DFT results

compound & symmetry & theory & remark & average volume per atom [Å3/atom] \\
\hline
Zr$_6$GaSb$_2$ & P$\bar{6}$2m & r2SCAN & - & 22.0 \\
Ni2PTe2 & P63/mmc & rVV10 & - & 20.2 \\
KSrBi & P4/nmm & LDA & - & 42.1 \\
CuNi2Ag3Al2 & Pmm2 & MACE-MPA-0 (machine-learned potential) & - & 14.5 \\
Sn$_2$NiF$_6$ & P$\bar{3}$ & SevenNet-0 (machine-learned potential) & doubtful: it relaxed to a cell whose proportions differ from the given one's by over 8% & 14.9 \\
TaW3N4 & P-6m2 & r2SCAN & - & 10.3 \\
Cu$_3$Nb$_2$O$_8$ & P$\bar{1}$ & PET-OMat-S (machine-learned potential) & not the ground state & 12.1 \\
Ba$_2$CN$_2$BrI & P1 & PET-MAD-S 1.6 (machine-learned potential) & - & 29.1 \\
Hf2InAl & P4/mmm & vdW-DF2 & - & 21.4 \\
Nb$_4$Co$_3$IrPb$_4$ & P$\bar{4}$3m & HSE06 & - & 18.5 \\
Sc$_4$AsSe$_3$ & I4/mmm & r2SCAN & - & 20.5 \\
Ca$_3$Ag$_6$Sn$_5$Si & Fmm2 & PBEsol & - & 23.0 \\